{"compound": "carborundum", "space_group": "Imm2, No. 44", "system": "8 GPa", "method": "r²SCAN", "longest C bond length in the first coordination shell [angstrom]": 1.607, "dilatation ΔV/V [%]": -3.795}
{"compound": "Si3CSn2", "space_group": "Imm2", "method": "r²SCAN", "longest C bond length in the first coordination shell [angstrom]": 2.302}
{"compound": "SnCSi", "space_group": "Imm2, No. 44", "system": "-1.2% (001) biaxial strain", "method": "r²SCAN", "longest C bond length in the first coordination shell [angstrom]": 2.221, "perpendicular strain ε_⊥ along the (001) normal [%]": 1.047}
{"compound": "MgB2C2", "space_group": "Pnnm, No. 58", "method": "r²SCAN", "longest C bond length in the first coordination shell [angstrom]": 1.589}
{"compound": "In2C3N6", "space_group": "C2/m, No. 12", "system": "under uniaxial strain of -1.5% in the [100] direction", "method": "HSE06", "longest C bond length in the first coordination shell [angstrom]": 1.276}
{"compound": "dicobalt carbide", "space_group": "Pnnm, No. 58", "system": "-2.25% (001) biaxial strain", "method": "r²SCAN", "longest C bond length in the first coordination shell [angstrom]": 1.889, "perpendicular strain ε_⊥ along the (001) normal [%]": 2.096}
{"compound": "ZrTa2C", "space_group": "Cmmm, No. 65", "system": "+1% (001) biaxial strain", "method": "r²SCAN", "longest C bond length in the first coordination shell [angstrom]": 2.442, "perpendicular strain ε_⊥ along the (001) normal [%]": -0.448}
{"compound": "Zr3Ti6CN2", "space_group": "C2/m, No. 12", "system": "+1.6% (001) biaxial strain", "method": "r²SCAN", "longest C bond length in the first coordination shell [angstrom]": 2.350, "perpendicular strain ε_⊥ along the (001) normal [%]": -0.943}